Relaxed structures from a DFT study of an adlayer of atomic N on Rh(100)

They can include metastable forms and reference structures, such as a clean host or a free molecule. Learned potentials proposed many of the starting structures, and made any amorphous part.

A slab (NRh80), relaxed in rev-vdW-DF2 with the first 48 atoms held:
81
Lattice="10.7803 0 0 0 10.7803 0 0 0 22.5" pbc="T T F"
Rh 0 0 6
Rh 2.695 0 6
Rh 5.39 0 6
Rh 8.085 0 6
Rh 0 2.695 6
Rh 2.695 2.695 6
Rh 5.39 2.695 6
Rh 8.085 2.695 6
Rh 0 5.39 6
Rh 2.695 5.39 6
Rh 5.39 5.39 6
Rh 8.085 5.39 6
Rh 0 8.085 6
Rh 2.695 8.085 6
Rh 5.39 8.085 6
Rh 8.085 8.085 6
Rh 1.347 1.347 7.906
Rh 4.043 1.347 7.906
Rh 6.738 1.347 7.906
Rh 9.433 1.347 7.906
Rh 1.347 4.043 7.906
Rh 4.043 4.043 7.906
Rh 6.738 4.043 7.906
Rh 9.433 4.043 7.906
Rh 1.347 6.738 7.906
Rh 4.043 6.738 7.906
Rh 6.738 6.738 7.906
Rh 9.433 6.738 7.906
Rh 1.347 9.433 7.906
Rh 4.043 9.433 7.906
Rh 6.738 9.433 7.906
Rh 9.433 9.433 7.906
Rh 0 0 9.811
Rh 2.695 0 9.811
Rh 5.39 0 9.811
Rh 8.085 0 9.811
Rh 0 2.695 9.811
Rh 2.695 2.695 9.811
Rh 5.39 2.695 9.811
Rh 8.085 2.695 9.811
Rh 0 5.39 9.811
Rh 2.695 5.39 9.811
Rh 5.39 5.39 9.811
Rh 8.085 5.39 9.811
Rh 0 8.085 9.811
Rh 2.695 8.085 9.811
Rh 5.39 8.085 9.811
Rh 8.085 8.085 9.811
Rh 1.356 1.339 11.737
Rh 6.729 1.339 11.737
Rh 9.433 1.347 11.735
Rh 4.043 1.363 11.722
Rh 1.348 4.042 11.734
Rh 4.043 4.043 11.742
Rh 6.737 4.043 11.734
Rh 9.433 4.043 11.73
Rh 1.356 6.746 11.737
Rh 4.043 6.722 11.723
Rh 6.729 6.747 11.738
Rh 9.433 6.739 11.734
Rh 1.332 9.433 11.723
Rh 4.043 9.433 11.669
Rh 6.753 9.433 11.723
Rh 9.433 9.433 11.742
Rh 0.004 0.002 13.556
Rh 8.081 0.002 13.555
Rh 0.002 2.693 13.555
Rh 2.693 2.691 13.556
Rh 5.392 2.691 13.556
Rh 8.084 2.694 13.555
Rh 0.002 5.392 13.555
Rh 2.693 5.394 13.556
Rh 5.392 5.394 13.556
Rh 8.084 5.392 13.555
Rh 0.004 8.084 13.556
Rh 2.702 8.092 13.633
Rh 5.382 8.093 13.633
Rh 8.081 8.084 13.556
Rh 2.703 10.772 13.633
Rh 5.383 10.773 13.633
N 4.043 9.434 14.339

A slab (NRh80), relaxed in rev-vdW-DF2 with the first 48 atoms held:
81
Lattice="10.7803 0 0 0 10.7803 0 0 0 22.5" pbc="T T F"
Rh 0 0 6
Rh 2.695 0 6
Rh 5.39 0 6
Rh 8.085 0 6
Rh 0 2.695 6
Rh 2.695 2.695 6
Rh 5.39 2.695 6
Rh 8.085 2.695 6
Rh 0 5.39 6
Rh 2.695 5.39 6
Rh 5.39 5.39 6
Rh 8.085 5.39 6
Rh 0 8.085 6
Rh 2.695 8.085 6
Rh 5.39 8.085 6
Rh 8.085 8.085 6
Rh 1.347 1.347 7.906
Rh 4.043 1.347 7.906
Rh 6.738 1.347 7.906
Rh 9.433 1.347 7.906
Rh 1.347 4.043 7.906
Rh 4.043 4.043 7.906
Rh 6.738 4.043 7.906
Rh 9.433 4.043 7.906
Rh 1.347 6.738 7.906
Rh 4.043 6.738 7.906
Rh 6.738 6.738 7.906
Rh 9.433 6.738 7.906
Rh 1.347 9.433 7.906
Rh 4.043 9.433 7.906
Rh 6.738 9.433 7.906
Rh 9.433 9.433 7.906
Rh 0 0 9.811
Rh 2.695 0 9.811
Rh 5.39 0 9.811
Rh 8.085 0 9.811
Rh 0 2.695 9.811
Rh 2.695 2.695 9.811
Rh 5.39 2.695 9.811
Rh 8.085 2.695 9.811
Rh 0 5.39 9.811
Rh 2.695 5.39 9.811
Rh 5.39 5.39 9.811
Rh 8.085 5.39 9.811
Rh 0 8.085 9.811
Rh 2.695 8.085 9.811
Rh 5.39 8.085 9.811
Rh 8.085 8.085 9.811
Rh 4.055 1.339 11.744
Rh 6.726 1.339 11.744
Rh 1.355 1.352 11.721
Rh 9.426 1.352 11.721
Rh 1.35 4.043 11.725
Rh 4.045 4.043 11.735
Rh 6.735 4.042 11.736
Rh 9.43 4.043 11.725
Rh 1.354 6.733 11.721
Rh 4.054 6.747 11.743
Rh 6.726 6.746 11.743
Rh 9.426 6.733 11.722
Rh 1.348 9.433 11.72
Rh 4.035 9.433 11.743
Rh 6.745 9.433 11.744
Rh 9.432 9.432 11.72
Rh 0 0.001 13.546
Rh 0 2.693 13.548
Rh 0 5.392 13.548
Rh 0.001 8.086 13.544
Rh 2.654 0.005 13.553
Rh 8.129 0.006 13.553
Rh 2.689 2.698 13.552
Rh 5.39 2.699 13.559
Rh 8.091 2.697 13.553
Rh 2.691 5.39 13.553
Rh 5.391 5.387 13.557
Rh 8.09 5.388 13.553
Rh 2.652 8.079 13.552
Rh 8.127 8.079 13.552
Rh 5.39 0.075 13.718
Rh 5.391 8.01 13.718
N 5.394 9.432 14.822

A slab (N4Rh80), relaxed in rev-vdW-DF2 with the first 48 atoms held:
84
Lattice="10.7803 0 0 0 10.7803 0 0 0 22.5" pbc="T T F"
Rh 0 0 6
Rh 2.695 0 6
Rh 5.39 0 6
Rh 8.085 0 6
Rh 0 2.695 6
Rh 2.695 2.695 6
Rh 5.39 2.695 6
Rh 8.085 2.695 6
Rh 0 5.39 6
Rh 2.695 5.39 6
Rh 5.39 5.39 6
Rh 8.085 5.39 6
Rh 0 8.085 6
Rh 2.695 8.085 6
Rh 5.39 8.085 6
Rh 8.085 8.085 6
Rh 1.347 1.347 7.906
Rh 4.043 1.347 7.906
Rh 6.738 1.347 7.906
Rh 9.433 1.347 7.906
Rh 1.347 4.043 7.906
Rh 4.043 4.043 7.906
Rh 6.738 4.043 7.906
Rh 9.433 4.043 7.906
Rh 1.347 6.738 7.906
Rh 4.043 6.738 7.906
Rh 6.738 6.738 7.906
Rh 9.433 6.738 7.906
Rh 1.347 9.433 7.906
Rh 4.043 9.433 7.906
Rh 6.738 9.433 7.906
Rh 9.433 9.433 7.906
Rh 0 0 9.811
Rh 2.695 0 9.811
Rh 5.39 0 9.811
Rh 8.085 0 9.811
Rh 0 2.695 9.811
Rh 2.695 2.695 9.811
Rh 5.39 2.695 9.811
Rh 8.085 2.695 9.811
Rh 0 5.39 9.811
Rh 2.695 5.39 9.811
Rh 5.39 5.39 9.811
Rh 8.085 5.39 9.811
Rh 0 8.085 9.811
Rh 2.695 8.085 9.811
Rh 5.39 8.085 9.811
Rh 8.085 8.085 9.811
Rh 1.347 1.33 11.688
Rh 6.737 1.334 11.74
Rh 4.063 1.368 11.707
Rh 9.412 1.368 11.707
Rh 1.347 4.043 11.704
Rh 4.028 4.043 11.741
Rh 6.738 4.043 11.732
Rh 9.447 4.043 11.74
Rh 4.063 6.717 11.707
Rh 9.412 6.717 11.707
Rh 1.347 6.755 11.688
Rh 6.737 6.752 11.74
Rh 1.348 9.433 11.69
Rh 4.025 9.433 11.688
Rh 6.738 9.433 11.703
Rh 9.45 9.433 11.688
Rh 5.388 2.693 13.548
Rh 8.086 2.692 13.548
Rh 5.388 5.392 13.549
Rh 8.086 5.393 13.548
Rh 5.381 0.003 13.629
Rh 8.094 0.003 13.628
Rh 2.698 2.686 13.628
Rh 10.777 2.686 13.627
Rh 2.698 5.399 13.628
Rh 10.777 5.399 13.627
Rh 5.381 8.082 13.629
Rh 8.094 8.082 13.628
Rh 0.005 8.091 13.718
Rh 2.689 8.091 13.717
Rh 0.005 10.774 13.718
Rh 2.689 10.775 13.717
N 1.347 1.401 14.337
N 1.347 6.685 14.337
N 4.095 9.433 14.339
N 9.379 9.433 14.338

A slab (N4Rh80), relaxed in rev-vdW-DF2 with the first 48 atoms held:
84
Lattice="10.7803 0 0 0 10.7803 0 0 0 22.5" pbc="T T F"
Rh 0 0 6
Rh 2.695 0 6
Rh 5.39 0 6
Rh 8.085 0 6
Rh 0 2.695 6
Rh 2.695 2.695 6
Rh 5.39 2.695 6
Rh 8.085 2.695 6
Rh 0 5.39 6
Rh 2.695 5.39 6
Rh 5.39 5.39 6
Rh 8.085 5.39 6
Rh 0 8.085 6
Rh 2.695 8.085 6
Rh 5.39 8.085 6
Rh 8.085 8.085 6
Rh 1.347 1.347 7.906
Rh 4.043 1.347 7.906
Rh 6.738 1.347 7.906
Rh 9.433 1.347 7.906
Rh 1.347 4.043 7.906
Rh 4.043 4.043 7.906
Rh 6.738 4.043 7.906
Rh 9.433 4.043 7.906
Rh 1.347 6.738 7.906
Rh 4.043 6.738 7.906
Rh 6.738 6.738 7.906
Rh 9.433 6.738 7.906
Rh 1.347 9.433 7.906
Rh 4.043 9.433 7.906
Rh 6.738 9.433 7.906
Rh 9.433 9.433 7.906
Rh 0 0 9.811
Rh 2.695 0 9.811
Rh 5.39 0 9.811
Rh 8.085 0 9.811
Rh 0 2.695 9.811
Rh 2.695 2.695 9.811
Rh 5.39 2.695 9.811
Rh 8.085 2.695 9.811
Rh 0 5.39 9.811
Rh 2.695 5.39 9.811
Rh 5.39 5.39 9.811
Rh 8.085 5.39 9.811
Rh 0 8.085 9.811
Rh 2.695 8.085 9.811
Rh 5.39 8.085 9.811
Rh 8.085 8.085 9.811
Rh 1.383 1.348 11.733
Rh 4.046 1.348 11.709
Rh 6.707 1.347 11.725
Rh 9.436 1.347 11.666
Rh 1.32 4.014 11.716
Rh 6.768 4.03 11.725
Rh 4.034 4.051 11.675
Rh 9.441 4.067 11.725
Rh 1.364 6.738 11.689
Rh 4.054 6.738 11.699
Rh 9.404 6.738 11.726
Rh 4.034 9.424 11.675
Rh 6.768 9.445 11.725
Rh 9.441 9.408 11.725
Rh 1.32 9.462 11.716
Rh 6.718 6.738 11.753
Rh 0.003 0.006 13.626
Rh 5.405 0.004 13.632
Rh 8.096 0.009 13.622
Rh 0.003 2.689 13.626
Rh 2.708 2.717 13.622
Rh 5.405 2.691 13.632
Rh 8.096 2.686 13.622
Rh 0.004 5.386 13.627
Rh 5.363 5.375 13.62
Rh 8.076 5.387 13.551
Rh 0.005 8.089 13.627
Rh 5.364 8.1 13.619
Rh 8.076 8.088 13.551
Rh 2.708 10.76 13.622
Rh 2.685 5.4 13.728
Rh 2.686 8.077 13.728
N 9.441 1.348 14.316
N 4.067 4.011 14.332
N 1.289 6.738 14.346
N 4.067 9.464 14.332

A slab (N4Rh80), relaxed in rev-vdW-DF2 with the first 48 atoms held:
84
Lattice="10.7803 0 0 0 10.7803 0 0 0 22.5" pbc="T T F"
Rh 0 0 6
Rh 2.695 0 6
Rh 5.39 0 6
Rh 8.085 0 6
Rh 0 2.695 6
Rh 2.695 2.695 6
Rh 5.39 2.695 6
Rh 8.085 2.695 6
Rh 0 5.39 6
Rh 2.695 5.39 6
Rh 5.39 5.39 6
Rh 8.085 5.39 6
Rh 0 8.085 6
Rh 2.695 8.085 6
Rh 5.39 8.085 6
Rh 8.085 8.085 6
Rh 1.347 1.347 7.906
Rh 4.043 1.347 7.906
Rh 6.738 1.347 7.906
Rh 9.433 1.347 7.906
Rh 1.347 4.043 7.906
Rh 4.043 4.043 7.906
Rh 6.738 4.043 7.906
Rh 9.433 4.043 7.906
Rh 1.347 6.738 7.906
Rh 4.043 6.738 7.906
Rh 6.738 6.738 7.906
Rh 9.433 6.738 7.906
Rh 1.347 9.433 7.906
Rh 4.043 9.433 7.906
Rh 6.738 9.433 7.906
Rh 9.433 9.433 7.906
Rh 0 0 9.811
Rh 2.695 0 9.811
Rh 5.39 0 9.811
Rh 8.085 0 9.811
Rh 0 2.695 9.811
Rh 2.695 2.695 9.811
Rh 5.39 2.695 9.811
Rh 8.085 2.695 9.811
Rh 0 5.39 9.811
Rh 2.695 5.39 9.811
Rh 5.39 5.39 9.811
Rh 8.085 5.39 9.811
Rh 0 8.085 9.811
Rh 2.695 8.085 9.811
Rh 5.39 8.085 9.811
Rh 8.085 8.085 9.811
Rh 1.357 1.337 11.696
Rh 4.058 1.352 11.701
Rh 9.409 1.364 11.712
Rh 4.036 4.038 11.671
Rh 6.761 4.04 11.721
Rh 9.439 4.037 11.748
Rh 1.331 4.065 11.712
Rh 4.044 6.739 11.707
Rh 6.729 6.747 11.736
Rh 9.436 6.714 11.721
Rh 1.343 9.417 11.701
Rh 4.033 9.443 11.673
Rh 6.737 9.431 11.707
Rh 9.437 9.439 11.671
Rh 6.726 1.337 11.753
Rh 1.358 6.749 11.754
Rh 8.083 5.392 13.546
Rh 0.019 2.675 13.623
Rh 5.371 2.71 13.62
Rh 8.082 2.683 13.553
Rh 0.012 5.393 13.553
Rh 2.712 5.378 13.623
Rh 5.407 5.401 13.633
Rh 2.705 8.116 13.621
Rh 5.39 8.086 13.629
Rh 8.075 8.07 13.633
Rh 10.766 8.103 13.62
Rh 5.359 10.771 13.62
Rh 8.096 10.765 13.623
Rh 2.671 0.024 13.719
Rh 2.702 2.7 13.722
Rh 10.775 10.773 13.721
N 4.08 4.087 14.337
N 4.064 9.411 14.337
N 9.389 9.397 14.337
N 1.321 1.375 14.381

A slab (N6Rh80), relaxed in rev-vdW-DF2 with the first 48 atoms held:
86
Lattice="10.7803 0 0 0 10.7803 0 0 0 22.5" pbc="T T F"
Rh 0 0 6
Rh 2.695 0 6
Rh 5.39 0 6
Rh 8.085 0 6
Rh 0 2.695 6
Rh 2.695 2.695 6
Rh 5.39 2.695 6
Rh 8.085 2.695 6
Rh 0 5.39 6
Rh 2.695 5.39 6
Rh 5.39 5.39 6
Rh 8.085 5.39 6
Rh 0 8.085 6
Rh 2.695 8.085 6
Rh 5.39 8.085 6
Rh 8.085 8.085 6
Rh 1.347 1.347 7.906
Rh 4.043 1.347 7.906
Rh 6.738 1.347 7.906
Rh 9.433 1.347 7.906
Rh 1.347 4.043 7.906
Rh 4.043 4.043 7.906
Rh 6.738 4.043 7.906
Rh 9.433 4.043 7.906
Rh 1.347 6.738 7.906
Rh 4.043 6.738 7.906
Rh 6.738 6.738 7.906
Rh 9.433 6.738 7.906
Rh 1.347 9.433 7.906
Rh 4.043 9.433 7.906
Rh 6.738 9.433 7.906
Rh 9.433 9.433 7.906
Rh 0 0 9.811
Rh 2.695 0 9.811
Rh 5.39 0 9.811
Rh 8.085 0 9.811
Rh 0 2.695 9.811
Rh 2.695 2.695 9.811
Rh 5.39 2.695 9.811
Rh 8.085 2.695 9.811
Rh 0 5.39 9.811
Rh 2.695 5.39 9.811
Rh 5.39 5.39 9.811
Rh 8.085 5.39 9.811
Rh 0 8.085 9.811
Rh 2.695 8.085 9.811
Rh 5.39 8.085 9.811
Rh 8.085 8.085 9.811
Rh 1.348 1.347 11.715
Rh 4.066 1.348 11.699
Rh 6.738 1.347 11.744
Rh 9.41 1.347 11.699
Rh 1.348 4.043 11.687
Rh 4.025 4.043 11.685
Rh 6.738 4.043 11.708
Rh 9.45 4.043 11.685
Rh 1.348 6.738 11.715
Rh 4.066 6.738 11.699
Rh 6.738 6.738 11.744
Rh 9.41 6.738 11.699
Rh 1.347 9.433 11.687
Rh 4.025 9.433 11.685
Rh 6.738 9.433 11.708
Rh 9.45 9.433 11.685
Rh 5.386 -0.001 13.622
Rh 8.089 -0.001 13.623
Rh 5.387 2.696 13.623
Rh 8.09 2.695 13.622
Rh 5.386 5.39 13.623
Rh 8.089 5.389 13.622
Rh 5.386 8.086 13.622
Rh 8.089 8.085 13.623
Rh 2.697 -0.001 13.706
Rh 10.778 -0.001 13.707
Rh 2.697 2.696 13.707
Rh 10.779 2.696 13.706
Rh 2.697 5.389 13.707
Rh 10.779 5.389 13.706
Rh 2.697 8.086 13.706
Rh 10.778 8.086 13.707
N 4.092 4.043 14.345
N 9.385 4.042 14.345
N 4.091 9.433 14.345
N 9.384 9.433 14.345
N 1.348 1.347 14.374
N 1.348 6.738 14.374

A slab (N6Rh80), relaxed in rev-vdW-DF2 with the first 48 atoms held:
86
Lattice="10.7803 0 0 0 10.7803 0 0 0 22.5" pbc="T T F"
Rh 0 0 6
Rh 2.695 0 6
Rh 5.39 0 6
Rh 8.085 0 6
Rh 0 2.695 6
Rh 2.695 2.695 6
Rh 5.39 2.695 6
Rh 8.085 2.695 6
Rh 0 5.39 6
Rh 2.695 5.39 6
Rh 5.39 5.39 6
Rh 8.085 5.39 6
Rh 0 8.085 6
Rh 2.695 8.085 6
Rh 5.39 8.085 6
Rh 8.085 8.085 6
Rh 1.347 1.347 7.906
Rh 4.043 1.347 7.906
Rh 6.738 1.347 7.906
Rh 9.433 1.347 7.906
Rh 1.347 4.043 7.906
Rh 4.043 4.043 7.906
Rh 6.738 4.043 7.906
Rh 9.433 4.043 7.906
Rh 1.347 6.738 7.906
Rh 4.043 6.738 7.906
Rh 6.738 6.738 7.906
Rh 9.433 6.738 7.906
Rh 1.347 9.433 7.906
Rh 4.043 9.433 7.906
Rh 6.738 9.433 7.906
Rh 9.433 9.433 7.906
Rh 0 0 9.811
Rh 2.695 0 9.811
Rh 5.39 0 9.811
Rh 8.085 0 9.811
Rh 0 2.695 9.811
Rh 2.695 2.695 9.811
Rh 5.39 2.695 9.811
Rh 8.085 2.695 9.811
Rh 0 5.39 9.811
Rh 2.695 5.39 9.811
Rh 5.39 5.39 9.811
Rh 8.085 5.39 9.811
Rh 0 8.085 9.811
Rh 2.695 8.085 9.811
Rh 5.39 8.085 9.811
Rh 8.085 8.085 9.811
Rh 1.34 1.341 11.747
Rh 6.747 1.338 11.691
Rh 9.452 1.348 11.699
Rh 4.018 1.372 11.713
Rh 1.372 4.018 11.713
Rh 4.05 4.05 11.747
Rh 6.718 4.043 11.698
Rh 9.423 4.051 11.691
Rh 1.339 6.747 11.691
Rh 4.043 6.718 11.698
Rh 6.75 6.75 11.699
Rh 9.437 6.733 11.686
Rh 4.051 9.423 11.691
Rh 6.733 9.437 11.686
Rh 9.42 9.419 11.698
Rh 1.348 9.453 11.699
Rh 2.695 2.696 13.551
Rh 5.405 2.682 13.618
Rh 10.764 2.708 13.62
Rh 2.684 5.407 13.618
Rh 5.412 5.41 13.618
Rh 2.705 10.767 13.62
Rh 10.758 10.759 13.618
Rh 5.384 0.002 13.704
Rh 8.057 0.016 13.71
Rh 8.084 2.692 13.705
Rh 0.005 5.386 13.706
Rh 8.112 5.369 13.71
Rh 0.019 8.059 13.71
Rh 2.695 8.087 13.704
Rh 5.372 8.109 13.71
Rh 8.084 8.081 13.701
N 6.723 6.724 14.339
N 9.444 9.444 14.335
N 6.709 1.373 14.386
N 9.459 4.016 14.386
N 1.372 6.708 14.386
N 4.016 9.459 14.386

A slab (N6Rh80), relaxed in rev-vdW-DF2 with the first 48 atoms held:
86
Lattice="10.7803 0 0 0 10.7803 0 0 0 22.5" pbc="T T F"
Rh 0 0 6
Rh 2.695 0 6
Rh 5.39 0 6
Rh 8.085 0 6
Rh 0 2.695 6
Rh 2.695 2.695 6
Rh 5.39 2.695 6
Rh 8.085 2.695 6
Rh 0 5.39 6
Rh 2.695 5.39 6
Rh 5.39 5.39 6
Rh 8.085 5.39 6
Rh 0 8.085 6
Rh 2.695 8.085 6
Rh 5.39 8.085 6
Rh 8.085 8.085 6
Rh 1.347 1.347 7.906
Rh 4.043 1.347 7.906
Rh 6.738 1.347 7.906
Rh 9.433 1.347 7.906
Rh 1.347 4.043 7.906
Rh 4.043 4.043 7.906
Rh 6.738 4.043 7.906
Rh 9.433 4.043 7.906
Rh 1.347 6.738 7.906
Rh 4.043 6.738 7.906
Rh 6.738 6.738 7.906
Rh 9.433 6.738 7.906
Rh 1.347 9.433 7.906
Rh 4.043 9.433 7.906
Rh 6.738 9.433 7.906
Rh 9.433 9.433 7.906
Rh 0 0 9.811
Rh 2.695 0 9.811
Rh 5.39 0 9.811
Rh 8.085 0 9.811
Rh 0 2.695 9.811
Rh 2.695 2.695 9.811
Rh 5.39 2.695 9.811
Rh 8.085 2.695 9.811
Rh 0 5.39 9.811
Rh 2.695 5.39 9.811
Rh 5.39 5.39 9.811
Rh 8.085 5.39 9.811
Rh 0 8.085 9.811
Rh 2.695 8.085 9.811
Rh 5.39 8.085 9.811
Rh 8.085 8.085 9.811
Rh 1.347 1.348 11.715
Rh 4.066 1.348 11.699
Rh 6.738 1.347 11.744
Rh 9.409 1.348 11.699
Rh 1.347 4.043 11.686
Rh 4.024 4.043 11.684
Rh 6.737 4.043 11.708
Rh 9.45 4.043 11.685
Rh 1.347 6.738 11.715
Rh 4.066 6.738 11.699
Rh 6.738 6.738 11.744
Rh 9.409 6.738 11.699
Rh 1.347 9.433 11.686
Rh 4.025 9.433 11.685
Rh 6.737 9.433 11.707
Rh 9.45 9.433 11.684
Rh 5.385 0 13.622
Rh 8.09 0 13.622
Rh 5.386 2.696 13.622
Rh 8.089 2.695 13.623
Rh 5.386 5.39 13.622
Rh 8.089 5.39 13.623
Rh 5.386 8.085 13.622
Rh 8.09 8.085 13.622
Rh 2.696 -0.001 13.706
Rh 2.697 2.696 13.706
Rh 10.779 2.696 13.706
Rh 2.697 5.389 13.706
Rh 10.779 5.389 13.706
Rh 2.697 8.086 13.706
Rh 10.779 8.086 13.706
Rh 10.779 10.779 13.706
N 4.091 4.043 14.345
N 9.383 4.043 14.344
N 4.092 9.433 14.344
N 9.384 9.433 14.344
N 1.347 1.348 14.374
N 1.347 6.737 14.374

A slab (N8Rh80), relaxed in rev-vdW-DF2 with the first 48 atoms held:
88
Lattice="10.7803 0 0 0 10.7803 0 0 0 22.5" pbc="T T F"
Rh 0 0 6
Rh 2.695 0 6
Rh 5.39 0 6
Rh 8.085 0 6
Rh 0 2.695 6
Rh 2.695 2.695 6
Rh 5.39 2.695 6
Rh 8.085 2.695 6
Rh 0 5.39 6
Rh 2.695 5.39 6
Rh 5.39 5.39 6
Rh 8.085 5.39 6
Rh 0 8.085 6
Rh 2.695 8.085 6
Rh 5.39 8.085 6
Rh 8.085 8.085 6
Rh 1.347 1.347 7.906
Rh 4.043 1.347 7.906
Rh 6.738 1.347 7.906
Rh 9.433 1.347 7.906
Rh 1.347 4.043 7.906
Rh 4.043 4.043 7.906
Rh 6.738 4.043 7.906
Rh 9.433 4.043 7.906
Rh 1.347 6.738 7.906
Rh 4.043 6.738 7.906
Rh 6.738 6.738 7.906
Rh 9.433 6.738 7.906
Rh 1.347 9.433 7.906
Rh 4.043 9.433 7.906
Rh 6.738 9.433 7.906
Rh 9.433 9.433 7.906
Rh 0 0 9.811
Rh 2.695 0 9.811
Rh 5.39 0 9.811
Rh 8.085 0 9.811
Rh 0 2.695 9.811
Rh 2.695 2.695 9.811
Rh 5.39 2.695 9.811
Rh 8.085 2.695 9.811
Rh 0 5.39 9.811
Rh 2.695 5.39 9.811
Rh 5.39 5.39 9.811
Rh 8.085 5.39 9.811
Rh 0 8.085 9.811
Rh 2.695 8.085 9.811
Rh 5.39 8.085 9.811
Rh 8.085 8.085 9.811
Rh 1.347 1.348 11.709
Rh 4.043 1.347 11.686
Rh 6.738 1.347 11.709
Rh 9.433 1.348 11.686
Rh 1.347 4.043 11.686
Rh 4.043 4.043 11.709
Rh 6.738 4.043 11.686
Rh 9.433 4.043 11.709
Rh 1.347 6.738 11.709
Rh 4.043 6.738 11.686
Rh 6.738 6.738 11.709
Rh 9.433 6.737 11.686
Rh 1.348 9.433 11.686
Rh 4.043 9.433 11.71
Rh 6.737 9.433 11.686
Rh 9.433 9.433 11.709
Rh 0 0 13.701
Rh 2.695 0 13.703
Rh 5.39 0 13.703
Rh 8.085 0 13.701
Rh 0 2.695 13.703
Rh 2.695 2.695 13.701
Rh 5.39 2.695 13.701
Rh 8.085 2.695 13.703
Rh 0 5.39 13.703
Rh 2.695 5.39 13.701
Rh 5.39 5.39 13.701
Rh 8.085 5.39 13.703
Rh 0 8.085 13.701
Rh 2.695 8.085 13.702
Rh 5.39 8.085 13.703
Rh 8.085 8.085 13.701
N 1.347 1.347 14.375
N 6.737 1.348 14.375
N 4.042 4.043 14.373
N 9.432 4.043 14.375
N 1.347 6.738 14.375
N 6.737 6.738 14.375
N 4.042 9.433 14.374
N 9.432 9.433 14.373

A slab (N8Rh80), relaxed in rev-vdW-DF2 with the first 48 atoms held:
88
Lattice="10.7803 0 0 0 10.7803 0 0 0 22.5" pbc="T T F"
Rh 0 0 6
Rh 2.695 0 6
Rh 5.39 0 6
Rh 8.085 0 6
Rh 0 2.695 6
Rh 2.695 2.695 6
Rh 5.39 2.695 6
Rh 8.085 2.695 6
Rh 0 5.39 6
Rh 2.695 5.39 6
Rh 5.39 5.39 6
Rh 8.085 5.39 6
Rh 0 8.085 6
Rh 2.695 8.085 6
Rh 5.39 8.085 6
Rh 8.085 8.085 6
Rh 1.347 1.347 7.906
Rh 4.043 1.347 7.906
Rh 6.738 1.347 7.906
Rh 9.433 1.347 7.906
Rh 1.347 4.043 7.906
Rh 4.043 4.043 7.906
Rh 6.738 4.043 7.906
Rh 9.433 4.043 7.906
Rh 1.347 6.738 7.906
Rh 4.043 6.738 7.906
Rh 6.738 6.738 7.906
Rh 9.433 6.738 7.906
Rh 1.347 9.433 7.906
Rh 4.043 9.433 7.906
Rh 6.738 9.433 7.906
Rh 9.433 9.433 7.906
Rh 0 0 9.811
Rh 2.695 0 9.811
Rh 5.39 0 9.811
Rh 8.085 0 9.811
Rh 0 2.695 9.811
Rh 2.695 2.695 9.811
Rh 5.39 2.695 9.811
Rh 8.085 2.695 9.811
Rh 0 5.39 9.811
Rh 2.695 5.39 9.811
Rh 5.39 5.39 9.811
Rh 8.085 5.39 9.811
Rh 0 8.085 9.811
Rh 2.695 8.085 9.811
Rh 5.39 8.085 9.811
Rh 8.085 8.085 9.811
Rh 1.347 1.348 11.709
Rh 4.042 1.347 11.686
Rh 6.738 1.347 11.709
Rh 9.433 1.348 11.686
Rh 1.348 4.043 11.686
Rh 4.043 4.042 11.709
Rh 6.737 4.042 11.686
Rh 9.433 4.043 11.709
Rh 1.348 6.737 11.709
Rh 4.043 6.737 11.686
Rh 6.737 6.737 11.709
Rh 9.433 6.737 11.686
Rh 1.348 9.433 11.685
Rh 4.043 9.433 11.709
Rh 6.737 9.433 11.686
Rh 9.433 9.432 11.708
Rh 0.001 0 13.701
Rh 2.696 0 13.702
Rh 5.391 -0.001 13.702
Rh 8.085 0 13.701
Rh -0.001 2.695 13.702
Rh 2.694 2.696 13.702
Rh 5.389 2.694 13.702
Rh 8.084 2.695 13.702
Rh 0.001 5.39 13.702
Rh 2.696 5.39 13.702
Rh 5.391 5.389 13.702
Rh 8.086 5.39 13.702
Rh 0.001 8.084 13.701
Rh 2.695 8.085 13.702
Rh 5.391 8.084 13.702
Rh 8.085 8.084 13.701
N 1.349 1.349 14.373
N 6.736 1.347 14.373
N 4.043 4.043 14.375
N 9.432 4.043 14.374
N 1.349 6.737 14.374
N 6.737 6.737 14.374
N 4.043 9.433 14.375
N 9.433 9.433 14.372
